We ran DFT-r2SCAN on CoSi15Zr48 (P1) and found that its bulk modulus is 115 GPa. We ran r2SCAN+U on ordered BaSr0.125Ca0.875MoF7 (P1) and found that its bulk modulus is 49 GPa. We ran DFT-r2SCAN on Ni5RbSb3 (Cmcm) and found that its bulk modulus is 94 GPa. We ran r2SCAN+rVV10 on CuSc5Se4 (I4/m) and found that its bulk modulus is 85 GPa. We ran DFT-r2SCAN on Ba3Ce2O7 (I4/mmm) and found that its bulk modulus is 104 GPa. We ran r2SCAN+U on CaCo2O4 (I41/a) and found that its bulk modulus is 129 GPa. When AlGa2Ti2 (P4/m) is calculated with r2SCAN+rVV10, the bulk modulus is 123 GPa. We ran r2SCAN+U+rVV10 on BaNi4O8 (R-3m) and found that its bulk modulus is 101 GPa. When quadruple perovskite Cu3Mn4O12Sm (Im-3) is calculated with DFT-r2SCAN, the bulk modulus is 229 GPa. We ran r2SCAN+rVV10 on CuGe2P3 (Cc) and found that its bulk modulus is 93 GPa. Experiment gives CuGe2P3 (E1, F-43m) a bulk modulus of 86.7 GPa. We ran r2SCAN+U on Tl2V3O8 (P4bm) and found that its bulk modulus is 42 GPa. When Ir7N16W (P1) is calculated with DFT-r2SCAN, the bulk modulus is 358 GPa.